DFT results

Crystal & Symmetry & System & Method & Result \\
\hline
AgPdSc & Fmm2 & - & HSE & DOS near E$_{F}$ (about ±0.4 eV) 0.452 states/eV per atom \\
AgAuLaPd$_{2}$Pt & Cm & - & HSE & DOS near E$_{F}$ (about ±0.4 eV) 0.379 states/eV per atom; ΔH$_{mix}$ relative to LaPd$_{2}$Pt$_{2}$Ag (Imm2) and LaPd$_{2}$Au$_{2}$Ag (Imm2) -1.104 meV atom⁻¹ \\
Ga3AlN3As & Pm & - & LDA & DOS near E$_{F}$ (about ±0.4 eV) 0.059 states/eV per atom \\
CdCu$_{4}$O$_{6}$Sr & Pmm2 & (001) biaxial strain, ε = +3.6% & GGA-PBEsol & DOS near E$_{F}$ (about ±0.4 eV) 0.317 states/eV per atom; strain-induced change in total energy 22.28 meV atom⁻¹; avg. in-plane stress (+ = tension) 8.265 GPa \\
As$_{2}$BaCo$_{2}$ & Fmmm & - & LDA & DOS near E$_{F}$ (about ±0.4 eV) 0.872 states/eV per atom \\
Cu$_{4}$Rh & C2/m & - & LDA & DOS near E$_{F}$ (about ±0.4 eV) 0.588 states/eV per atom \\
Ir$_{2}$Sn$_{2}$Zn & C2/m & - & r2SCAN+SOC & DOS near E$_{F}$ (about ±0.4 eV) 0.399 states/eV per atom \\
Cu$_{3}$Mo$_{2}$NiTi$_{6}$ & I4mm & - & GGA-PBEsol & DOS near E$_{F}$ (about ±0.4 eV) 1.098 states/eV per atom; largest normal-mode wavenumber at the simulation cell's Brillouin-zone center 289.7 1/cm \\
Si$_{4}$Ta$_{3}$Te$_{4}$Zr & I4mm & (001) biaxial strain, ε = -1.2% & LDA & DOS near E$_{F}$ (about ±0.4 eV) 0.392 states/eV per atom \\
Al$_{3}$CuIrNi & P4mm & - & PBEsol+SOC & DOS near E$_{F}$ (about ±0.4 eV) 0.268 states/eV per atom \\
Ga$_{5}$InRh$_{4}$Ru$_{2}$ & I4/mmm & - & HISS & DOS near E$_{F}$ (about ±0.4 eV) 0.164 states/eV per atom; ΔH$_{mix}$ relative to RuRh$_{2}$Ga$_{3}$ (P4/mmm) and RuRh$_{2}$In$_{3}$ (P4/mmm) 23.60 meV atom⁻¹ \\
AgGa$_{3}$Sr & Fmm2 & - & r²SCAN & DOS near E$_{F}$ (about ±0.4 eV) 0.339 states/eV per atom; largest normal-mode wavenumber at the simulation cell's Brillouin-zone center 200.3 1/cm \\